{"formula": "monoclinic HfO2", "sg": "P21/c", "case": "C on O's site next to Sn on Hf's site, on the O site with 3 Hf neighbours at a mean 2.08 Å, net spin 1 μB at charge +3 and 0 μB at charge +2", "xc": "HISS", "remark": "it has rearranged away from the named sites; one charge is never the lowest (negative U); the host also self-traps holes; such values missed their lab check", "vertical luminescence energy for valence-band hole capture, initial defect charge +2 [eV]": 1.34, "E_abs for hole photoemission to the valence band from q = +3 (vertical) [eV]": 4.18}
{"formula": "aqueous conversion of [Fe(C2H3O2)(OH)(H2O)4] (octahedral, quintet, ligand bound by 1 carboxyl O) to [Fe(C2H3O2)(OH)(H2O)2] (square pyramidal, quintet, ligand bound by 2 carboxyl O)", "case": "balanced by liquid water; ligand, in any protonation state: acetate", "xc": "ωB97M-V/SMD//B3LYP-D4 with 12 explicit outer waters and a learned potential's vibrations", "remark": "not checked against measurements; unsure by about 10 kJ/mol; a structure keeps a stray imaginary mode", "standard Gibbs free energy change at 25 °C [kJ mol⁻¹]": 13.0}
{"formula": "amorphous GaZnO_x (Ga/Zn = 5/1)", "case": "O atom (bonded to 2 Ga and 1 Zn; 3.74 Å from the defect) at interstitial H (charge -1; as H on metal; nearest metals Zn at 1.7 Å, Ga at 1.7 Å, Ga at 2.6 Å, Ga at 2.6 Å and Ga at 3.3 Å)", "xc": "HSE06 on r²SCAN geometries", "remark": "such values missed their lab check; a learned potential made the glass; usually not the lowest form at this charge", "¹⁷O C_Q [MHz]": 5.69}
{"formula": "amorphous indium gallium zinc oxide with an atomic ratio of In:Ga:Zn = 3:1:1", "case": "O atom (bonded to 2 In, 1 Ga and 1 Zn at 1.87 to 2.45 Å), melt-quench model no. 8, without defects", "xc": "LAK on r²SCAN geometries", "remark": "such values missed their lab check; a learned potential made the glass", "¹⁷O C_Q [MHz]": -3.92}
{"formula": "wurtzite ZnO alloyed with Ca at 8.33% of the cation sites", "case": "(0001) layer, +1% biaxial strain, one quasi-random Zn44Ca4O48 structure, lowest polarization-inversion path found with no constraint on the path, 48 formula units", "xc": "HSE06 on r²SCAN+rVV10 geometries", "theoretical bandgap energy (at the transition state) [eV]": 2.80}
{"formula": "bixbyite indium oxide", "case": "(V_{In} + N_{O}) complex, charge 0, spin 1, on the In site with 6 O at a mean 2.19 Å, about C1 symmetry, nucleus: In with 5 O at 2.09 to 2.18 Å, 3.47 Å from the atom with the most spin", "xc": "PBEsol on HSE06 geometries", "remark": "the isotropic part lacks core polarization", "Fermi contact hyperfine parameter a of ¹¹⁵In [MHz]": 25.3, "axial hyperfine parameter b for indium-115 (with A∥ = a + 2b) [MHz]": 3.81}
{"formula": "the aqueous cleavage of the Si-N bond of Si(NH2)(OH)2-NHSiH3 (a cluster model of silicon nitride) by HO2⁻ (keeping its O-O bond)", "case": "3 further explicit waters, etchant at 1 mol/L, an alternative to the lowest path found, associative path", "xc": "ωB97M-V/SMD//B3LYP-D4", "remark": "this method missed its lab check; ωB97M-V's Si-N barriers are far below those from measured etch rates", "overall free-energy barrier ΔG‡ (25 °C, largest climb from the reactants or any earlier minimum) [kJ mol⁻¹]": 48.8}
{"formula": "gaseous ScH(iPr)2⁻", "case": "doublet, rearranged, anion of: hydridodiisopropylscandium", "xc": "ωB97X-D3(BJ)", "E_ZPE [eV]": 5.068}
{"formula": "a bilayer of ZrSSe (Se-Zr-S from the bottom) on GaSe in AbbA CaB stacking", "case": "sites lettered from the bottom, anions in capitals, strained to a common lattice", "xc": "rev-vdW-DF2", "remark": "not checked against measurements", "valence-band maximum (VBM) vs. vacuum above the slab [eV]": -5.838, "conduction-band minimum (CBM) measured from the upper-surface vacuum level [eV]": -5.296}
{"formula": "low quartz (silica)", "case": "(Zr_{Si} + S_{O}) complex, defect charge +1, electron spin 1/2, point symmetry ~C1", "xc": "PBEsol on HSE06 geometries", "sum of O atomic spin populations [electrons]": 0.19, "sum of S atomic spin populations [electrons]": 0.81, "sum of Si atomic spin populations [electrons]": 0.01, "sum of Zr atomic spin populations [electrons]": -0.01}
{"formula": "OH-terminated amorphous InGaZnO4 (6.9 OH nm⁻²)", "case": "band of the O-H stretch of OH bonded to Ga and Si (one mode per cell) at the reacting site after the step O-SiH2(NHtBu)* + H2O → O-SiH2(OH)* + tBuNH2 (earlier: SiH2(NHtBu)2 binds at O-H and loses NHtBu as tBuNH2), computational cell 1.2 nm² in area", "xc": "DFT (PBEsol)", "remark": "not checked against measurements; one small patch, and a learned potential made the glass; the product may have lower forms", "IR band intensity per simulation cell (electric field along the surface normal) [km/mol]": 37}
{"formula": "wurtzite ZnS alloyed with Mg at 4.17% of the cation sites", "case": "σ = 0, Zn46Mg2S48 SQS (one configuration), homogeneous P reversal, wurtzite → h-BN-like → inverted wurtzite", "xc": "r2SCAN meta-GGA", "remark": "not checked against measurements", "energy barrier for polarization reversal [meV per formula unit]": 335.1, "energy difference between the reversed and initial states at fixed dopant positions [meV per formula unit]": 0.0}
{"formula": "zinc-blende ZnS", "sg": "F-43m, No. 216", "case": "(H_{i} + Cl_{S}) complex, charge 0, atom: S with 4 Zn at 2.31 to 2.33 Å, 2.9 Å from the defect", "xc": "HSE06 ΔSCF on r²SCAN geometries", "remark": "such values missed their lab check, which had only other elements", "S 2p core-level shift relative to the perfect crystal [eV]": -0.15}
{"formula": "c-[CCH2CHCHCCHCHCH]* + O* → c-[CCHCHCHCCHCHCH]* + OH* on Rh(100)", "xc": "optB88-vdW//rev-vdW-DF2", "remark": "not checked against measurements", "reaction energy for separately adsorbed reactants and products [eV]": -0.14}
{"formula": "pentatitanium trisilicide (Ti5Si3)", "sg": "P6_3/mcm, No. 193", "case": "Ga_{i}", "xc": "r2SCAN meta-GGA", "remark": "not checked against measurements; it pushes an atom of Si off its site", "heat of solution of Ga from bulk gallium [eV]": 0.52}
{"formula": "monoclinic HfO2(001) on amorphous SiO2", "case": "Si atom (bonded to 4 O at 1.60 to 1.64 Å; 7.7 Å from the defect's centre; 4.8 Å into the amorphous SiO2 from the other interface) at interstitial H (charge +1; 1.3 Å into the amorphous SiO2 from the interface) in a stack", "xc": "PBEsol ΔSCF on HSE06 geometries", "remark": "atoms' shifts narrowly missed their lab check; one small model of the interface; the frozen core made Si's shifts 12% too large in test molecules", "Si 2p CLS vs. mean BE inside defect-free a-SiO2 [eV]": -0.09, "initial-state component of the Si 2p binding-energy shift, referenced to the average peak position inside the pristine a-SiO2 [eV]": -0.04, "core-hole relaxation contribution to the Si 2p chemical shift vs. the defect-free a-SiO2 interior average [eV]": -0.05}